First-principles data

Formula; Space group; Functional; Heat of formation [eV/atom]
LiPtAsO5; #2; DFT-r2SCAN; -1.26
CsGaSi7Te12; P1; DFT-HSE06; -0.26
Sr2PaP3; C2/m; r2SCAN+rVV10; -1.42
Zr2BeB3; #187; DFT-r2SCAN; -0.83
GaSi2PO2N4; P1; DFT-r2SCAN; -1.43
LiAlP2S6; #146; HSE06+D3; -0.79
K2MgTiSi2; #115; DFT-r2SCAN; -0.16
Ti2O3F2; #71; DFT-r2SCAN; -3.46
TiPd5Hg2; #71; DFT-r2SCAN; -0.31
Al8Ti3N12; #157; DFT-PBEsol; -1.37
Nd4O5Se; #164; r2SCAN+rVV10; -3.50
Mo5Ir3; #38; DFT-r2SCAN; -0.12
CsNiTe; #62; DFT-r2SCAN; -0.63
TiTa5C6; #12; DFT-r2SCAN; -0.77
Sr2MgH4F2; #12; DFT-r2SCAN; -1.64
ScGa3HO5; #12; DFT-HSE06; -2.02
NdAsSe; #62; r2SCAN+rVV10; -1.72
ZrNbS4; #164; r2SCAN+rVV10; -1.45
Sr4AgHgSnSb; #123; DFT-r2SCAN; -0.77
LiCa7Y2BiS4F16; I4mm; r2SCAN+rVV10; -3.67
NaAg3Bi2Ni4V6O24; P-1; r2SCAN+U; -1.81
LiY3Se4; #139; LAK; -1.86
PtSb2Te5; #166; r2SCAN+rVV10; -0.21
HfTiS6; #6; HSE06+D3; -1.26